| Crystal | Symmetry | Method | Heat of formation [eV/atom] | experiment |
|---|---|---|---|---|
| Ir2ZnB2 | I4/mmm | DFT-r2SCAN | -0.4 | - |
| Sc3ZrN3 | I-43m | DFT-r2SCAN | -1.8 | - |
| CaLa3Cu4 | P4/mmm | DFT-r2SCAN | -0.1 | - |
| C12H16N2O12 | P-1 | r2SCAN+rVV10 | -0.6 | - |
| Zr3TiZn8 | R3m | DFT-r2SCAN | -0.4 | - |
| Cr3Si-type Ti3Pt | - | DFT-r2SCAN | -0.7 | - |
| CaPt2Si2 | I4/mmm | DFT-r2SCAN | -0.9 | - |
| PdPtAg | P3m1 | DFT-r2SCAN | 0.0 | - |
| Mg3(AsO4)2 | P21/c | DFT-r2SCAN | -2.2 | Mg3(AsO4)2 (phase not stated): formation enthalpy = -3091.3 kJ/mol (298 K) |
| Y12Co5Te | Immm | DFT-r2SCAN | -0.2 | - |
| Au6Zn2Sn | C2/m | DFT-r2SCAN | -0.1 | - |
| HfZrN2I2 | Pmm2 | r2SCAN+rVV10 | -1.7 | - |
| Ni2IrGe | P4/mmm | DFT-r2SCAN | -0.2 | - |
| Pd8Bi | I4/mmm | DFT-r2SCAN | -0.1 | - |
| CuP4N7 | Pmn21 | DFT-r2SCAN | -0.4 | - |
| ZrCu | Cm | DFT-r2SCAN | -0.1 | - |
| TiIrIn | C2/m | DFT-r2SCAN | -0.6 | - |
| Gd2Ti3Ge4 | Pnma | DFT-r2SCAN | -0.9 | - |
| CaMnO(BO3) | Pnma | r2SCAN+U | -2.8 | - |
| Ca4Ti3SnSi4O20 | P-1 | DFT-r2SCAN | -3.2 | - |
| CsLiTeBr6 | P312 | r2SCAN+rVV10 | -1.1 | - |
| Sr11Cd6Sb12 | C2/m | r2SCAN+rVV10 | -1.0 | - |
| Na2MgThS4 | P2/m | DFT-r2SCAN | -1.8 | - |
| K2AgCuCl6 | C2/m | r2SCAN+U+rVV10 | -1.3 | - |
| LaPdPtIn | R3m | DFT-r2SCAN | -0.9 | - |
| Ra2LuPaO6 | Fm-3m | DFT-r2SCAN | -3.6 | - |
| Mg2AuGe | P4/mmm | DFT-r2SCAN | -0.3 | - |
| C15H11BrN2O | P-1 | r2SCAN+rVV10 | -0.1 | - |
| NaIn2UBr8 | P2/m | r2SCAN+rVV10 | -1.2 | - |
| TiTaIrPt | I-4m2 | DFT-r2SCAN | -0.8 | - |
| Al2VBr8 | C2/c | r2SCAN+U+rVV10 | -1.2 | - |
| Sc3NiAl2C | Fd-3m | DFT-r2SCAN | -0.7 | - |